- Pb2OF2 (P4_2/nmc, tetragonal): r²SCAN conduction-band effective mass 0.50 m0
- Pb6CdSnSe8 (P2/m, monoclinic), -1.5% axial strain along [100] at fixed cross-section: PET-OMAD-S (machine-learned potential) energy difference ΔE with respect to the unstrained lattice 1.533 meV per atom, axial stress under uniaxial loading (tensile positive) -1.211 GPa